compound	symmetry	method	result
NiSbP	Cc	hybrid DFT (HSE06)	calculated min. direct gap 1.24 eV
wurtzite MgS	-	DFT (r2SCAN)	calculated min. direct gap 4.14 eV
BaLiSb	P63/mmc	r2SCANh	calculated min. direct gap 1.67 eV; D_calc 4.58 g cm⁻³
BiNa6H2Cl	R3	r2SCAN+rVV10	calculated min. direct gap 1.76 eV
ZrTlF6	R-3	DFT (r2SCAN)	calculated min. direct gap 0.73 eV
SnRhTiLi	F-43m	hybrid DFT (HSE06)	calculated min. direct gap 2.08 eV
HgAgRbTe2	P2/m	HSEsol	calculated min. direct gap 0.74 eV; D_calc 6.66 g cm⁻³; signed distance to the hull of all other phases (positive above) 14 meV atom⁻¹
BaHfTe3	Pnma	hybrid DFT (HSE06)	calculated min. direct gap 0.37 eV
TlBiTe2	R-3m	r2SCAN+rVV10	calculated min. direct gap 0.55 eV
Hg3F2	Cmce	r2SCAN+D4	calculated min. direct gap 2.11 eV
MnCs3Br5	I4/mcm	hybrid DFT (HSE06)	calculated min. direct gap 5.13 eV
Ca3YMn3O9	P1	r2SCAN+U	calculated min. direct gap 0.75 eV
SnCsI3	Cmcm	hybrid DFT (HSE06)	calculated min. direct gap 2.23 eV
HgPbF4	I41/amd	hybrid DFT (HSE06)	calculated min. direct gap 4.06 eV
BaLiBr3	P21/m	hybrid DFT (HSE06)	calculated min. direct gap 5.24 eV
Bi3O3(OH)S	P21/m	hybrid DFT (HSE06)	calculated min. direct gap 2.32 eV